Simulation summary

hafnon (HfSiO4), Al-on-Si substitution next to a Si-on-Hf antisite (Al(Si)–Si(Hf)), minimum-energy configuration at every charge state | DD-r²SCAN (remark: not checked against measurements) | lowest principal value of the elastic dipole (positive if it expands the crystal) (charge -1, Fermi level at the valence band top): -14.8 eV | middle principal value of the elastic dipole (positive if it expands the crystal) (charge -1, Fermi level at the valence band top): -8.0 eV | highest principal value of the elastic dipole (positive if it expands the crystal) (charge -1, Fermi level at the valence band top): 16.4 eV
wurtzite GaN, In-on-Ga substitution next to a Li-on-Ga substitution (In(Ga)–Li(Ga)), q = -2 | r²SCAN | Bader charge of N (one atom 1.3 Å from the defect's centre): -1.62 e | Bader charge of N (one atom 2.3 Å from the defect's centre): -1.60 e | Bader charge of N (one atom 2.5 Å from the defect's centre): -1.65 e | Bader charge of N (one atom 2.6 Å from the defect's centre): -1.65 e | Bader charge of Ga (mean over 4 atoms 2.8 Å from the defect's centre): 1.60 e | Bader charge of N (mean over 2 atoms 3.3 Å from the defect's centre): -1.61 e
SiMe3(NMe2) adsorbed on Pt(111), with a quarter layer of O in fcc hollows (2×2), molecularly adsorbed at 0.94 per nm² | r²SCAN+rVV10 | net Bader charge on the adsorbate: 0.38 e | work function change on adsorption: -1.38 eV
α-Al2O3 (R-3c), Re-on-Al substitution (Re(Al)), overall spin moment 1 μB when the defect charge is -1, 0 μB when it is -2 | HISS (remark: such barriers missed their lab check, and real ones can be far lower) | classical capture barrier from the configuration-coordinate curves (electron capture at charge -1): 0.01 eV | Marcus capture barrier (electron capture at charge -1): 0.01 eV
polar orthorhombic HfO2 (Pca2_1), F-on-O substitution next to H at an interstitial site (F(O)–H(i)), charge -1, spin 1/2, on the O site with 3 Hf at a mean 2.10 Å, about C1 symmetry, nucleus: Hf with 1 H at 1.98 Å, 6 O at 2.07 to 2.58 Å and 1 F at 2.54 Å, with the most spin | HSE (remark: hardly checked against measurements for such a metal; this charge is never the stable one; the electron may be partly the host's own; the orbital term is left out, and may be large; the isotropic part lacks core polarization) | principal ¹⁷⁷Hf hyperfine value (smallest in size): 32.0 MHz | principal ¹⁷⁷Hf hyperfine value (middle in size): 35.6 MHz | principal ¹⁷⁷Hf hyperfine value (largest in size): 52.1 MHz
aqueous-phase reaction of HF2⁻ and NH4⁺ with the silicon cluster model SiHF2-SiH3 that breaks the Si–Si bond, associative route in 1 M pre-associated etchant with 3 extra explicit solvent waters | PBE0-D3(BJ)/SMD//B3LYP-D4 (remark: this method missed its lab check) | Gibbs energy of the reactant complex relative to the separated reactants (25 °C): 26.9 kJ/mol | Gibbs energy of the first transition state relative to the separated reactants (Si-F forms, 25 °C): 30.5 kJ/mol | Gibbs energy of the first intermediate relative to the separated reactants (adduct, 25 °C): -0.7 kJ/mol | Gibbs energy of the second transition state relative to the separated reactants (Si-F forms and H transfer, 25 °C): 40.4 kJ/mol | Gibbs energy of the second intermediate relative to the separated reactants (adduct, 25 °C): 34.9 kJ/mol | Gibbs energy of the third transition state relative to the separated reactants (Si-Si breaks, 25 °C): 67.9 kJ/mol
diffusion of Cl along the Mo(110)–TaN(0001) coincidence boundary, with N-terminated WC-type TaN, 15:14 lattice match, 0.4° rotation, strains of 1.4% and -0.7% in TaN | RPBE (remark: the same calculation in r2SCAN missed its lab check; an idealized interface) | energy of the substitutional Cl above the most stable state of Cl there: 0.00 eV | energy of the pair of substitutional Cl and a vacancy on Mo sites above the most stable state of Cl there: 0.78 eV | energy of the Cl interstitial or interstitialcy above the most stable state of Cl there: 1.07 eV
Cl interstitial transport along the (11-22) twin in WC-structured TaN | r²SCAN (remark: not checked against measurements; the defect's lowest form includes an antisite, and might come apart; some host atoms leave their sites in the lowest form) | segregation energy from the same defect in bulk TaN (negative if bound): -9.22 eV
bare 4H-SiC(11-20), C atom (bonded to 3 H and Si; one of 3 alike) of intact adsorbed SiMe3(NMe2), at a coverage of 0.93/nm² | r²SCAN ΔSCF on r²SCAN+rVV10 geometries (remark: not checked against measurements; at best metastable, as a reacted form is lower) | core-level C 1s binding-energy shift (relative to C bonded to 3 H and Si in gaseous SiMe3(NMe2)): 0.28 eV | initial-state part of the C 1s shift (relative to C bonded to 3 H and Si in gaseous SiMe3(NMe2)): 1.58 eV | final-state (screening) part of the C 1s shift (relative to C bonded to 3 H and Si in gaseous SiMe3(NMe2)): -1.30 eV
Ta_n (n = 3) on bare rutile-phase TiO2(110), lowest-energy 3D or upright configuration | r²SCAN+rVV10 (remark: depends on the slab's thickness) | shortest Ta-Ta distance within the cluster: 2.49 Å | shortest distance to a surface O atom: 2.00 Å | net Bader charge on the cluster: 2.52 e | net Hirshfeld spin moment on the cluster: 1.0 μB | adhesion energy against the free cluster frozen in this shape (positive if bound): 9.38 eV
V2AlC (P6_3/mmc), Be-on-C substitution (Be(C)) | r²SCAN (remark: not checked against measurements) | solution energy (against bulk Be and diamond): 3.29 eV
wurtzite ZnO (P6₃mc, no. 186), substitutional technetium impurity at the zinc site, spin magnetic moments of 3 and 4 μB in charge states +2 and +1, respectively, metastable in charge state +2 | HISS | mass-weighted displacement ΔQ between the charge states (+2/+1): 2.73 amu^½ Å | largest displacement of an atom between the charge states (+2/+1): 0.26 Å
elementary step Rh(CH2CHCH2)(CO)2* → Rh(CO)2* + CH2CHCH2* over Rh(111) in the presence of 6.0 preadsorbed NH species per nm², periodic surface cell of 1.01 square nanometres | RPBE//rev-vdW-DF2 (remark: the layer rearranges into a higher form than its reference, and a lower one may exist; the barrier may be too high, as the path starts above the reactants' lowest state; DFT didn't follow the whole path) | activation barrier from the adsorbed reactant: 1.73 eV
Al(N(CH3)2) adsorbed on Al/Co-terminated CoAl(110) precovered with 14.3 Al per nm², periodic surface cell of 0.91 square nanometres | optB88-vdW//rev-vdW-DF2 (remark: the same calculation in rev-vdW-DF2 missed its lab check on clean surfaces) | formation energy (against Al(s), CH4(g), NH3(g) and H2(g)): 0.50 eV | change in adsorption energy from the clean surface (positive if weaker): 0.64 eV
reaction Al(CH3CH(CH2)CH3)3F* + ZrF3* → Al(CH3CH(CH2)CH3)2F* + Zr(CH3CH(CH2)CH3)F3* on Al-terminated D023-ZrAl3(110) | harmonic transition-state theory on r²SCAN+rVV10//rev-vdW-DF2 (remark: the same calculation in rev-vdW-DF2 missed its lab check on barriers; the barrier may be too low, as DFT didn't follow the whole path) | log10 of the forward rate constant in s⁻¹ (200 °C, per site at unit coverages): 9.2 | log10 of the forward rate constant in s⁻¹ (300 °C, per site at unit coverages): 9.5 | log10 of the forward rate constant in s⁻¹ (400 °C, per site at unit coverages): 9.7 | log10 of the backward rate constant in s⁻¹ (300 °C, per site at unit coverages): 1.9
low-cristobalite SiO2 (101) facet terminated by single silanols at 4.9/nm², C atom (in a molecule with no bond to the surface; bonded to 3 H and C; one of 3 alike) of intact adsorbed Sb(OEt)3, at a coverage of 0.61/nm² | HSE06 ΔSCF on r²SCAN+rVV10 geometries (remark: not checked against measurements; less sure, as electrons probably drifted into a level that the hole pulls down) | core-level C 1s binding-energy shift (relative to C bonded to 3 H and C in gaseous Sb(OEt)3): 0.00 eV
amorphous In-Ga oxide (In:Ga = 1:2), nearest metal to an H on metal at an O vacancy holding one H (charge +1) | LAK on r²SCAN geometries (remark: such values missed their lab check; a learned potential made the glass; some sites aren't minima in HSE06; some sites include a lasting rearrangement of the glass) | size of the quadrupole coupling C_Q of ⁷¹Ga (mean over 21 sites where that is Ga): 22.6 MHz | size of the quadrupole coupling C_Q of ⁷¹Ga (lowest of 21 sites where that is Ga): 6.2 MHz | size of the quadrupole coupling C_Q of ⁷¹Ga (highest of 21 sites where that is Ga): 45.9 MHz | scatter (1σ) of the size of the quadrupole coupling C_Q of ⁷¹Ga (over 21 sites where that is Ga): 10.3 MHz | size of the quadrupole coupling C_Q of ⁷¹Ga (mean over the 13 sites where it's bonded to 3 O and 1 H): 22.4 MHz | size of the quadrupole coupling C_Q of ⁷¹Ga (mean over the 8 sites where it's bonded to 4 O and 1 H): 22.8 MHz
amorphous mixed oxide of indium, gallium and zinc in the atomic proportions 4:2:3, O atom (neighbours Ga at 1.87 Å (which has 4 O), In at 2.13 Å (4 O), In at 2.28 Å (6 O), In at 2.40 Å (6 O); H at 2.15 Å; 2.15 Å from the defect) at an O vacancy with one H 2.2 Å away (charge -1; as H on metal; the missing O was bonded to 2 In and 2 Ga; the metals nearest to the vacant site are In at 1.5 Å, Zn at 1.7 Å, In at 2.3 Å, Ga at 2.8 Å and Ga at 3.7 Å) | r²SCAN ΔSCF (remark: not checked against measurements; a learned potential made the glass; metals trap two of the electrons, and in HSE06 such forms are almost never as stable as charge +1; without the cell's charged background, about 0.2 eV higher per unit of positive charge) | core-level O 1s binding-energy shift (relative to its element's mean in the defect-free film): -0.20 eV
the aqueous cleavage of the Si-N bond of Si(OH)3-NHSiH3 (a cluster model of silicon nitride) by water, 6 further explicit waters, in pure water, associative path | r²SCAN-D4/SMD//B3LYP-D4 (remark: this method missed its lab check; ωB97M-V's Si-N barriers are far below those from measured etch rates) | Gibbs energy barrier at 25 °C (largest rise from the reactants or any minimum reached first): 59.8 kJ/mol | log10 of the Eyring rate per bond in s⁻¹ (25 °C, in pure water): 2.3
perovskite CaTiO3 with 2 Nd for Ca and 1 Ca vacancy in 8 formula units, lowest arrangement found, stress-free, space group Pmm2 | GGA-PBEsol (remark: not checked against measurements; 4f levels left out) | computed band gap: 2.47 eV
clean (0001) surface of titanium, Mo atom (in C4MoO4; bonded to 4 C, and to 2 Ti of the surface) of reacted Mo(CO)6 (split into C4MoO4 (on Ti), C (on Ti), O (on Ti) and CO (on Ti)), at a coverage of 0.84/nm² | r²SCAN on r²SCAN+rVV10 geometries (remark: other products may be lower) | Bader charge of Mo (ground state): 1.03 e | Bader charge of Mo (with the core hole, counting its charge): 0.66 e | adsorbate's gain of Bader electrons with the core hole (which overstates the charge transfer): 1.01
NbOI2-type TiOCl2 monolayer, structural relaxation initialized in a polar state | DFT-LDA (remark: not checked against measurements) | computed band gap: 1.80 eV
MgO (Fm-3m), Ga-on-Mg substitution next to a Sc-on-Mg substitution (Ga(Mg)–Sc(Mg)), minimum-energy configuration at every charge state | HSE (remark: not checked against measurements) | transition level above valence band (0/-1): 6.42 eV | pressure coefficient of the transition level's height above the valence band (0/-1): 26 meV/GPa | pressure coefficient of the transition level's depth below the conduction band (0/-1): 38 meV/GPa
indium gallium oxide (amorphous, 3 In per 1 Ga), In atom (bonded to 6 O; to 5 O without the defect; 2.72 Å from the defect) at interstitial H (charge +1; as a hydroxyl; nearest metals In at 2.7 Å, In at 2.7 Å, In at 2.8 Å, Ga at 3.1 Å and In at 3.5 Å) | r²SCAN (remark: such values missed their lab check, which had only other elements; a learned potential made the glass) | quadrupole coupling C_Q of ¹¹⁵In: 179 MHz | field-gradient asymmetry η: 0.70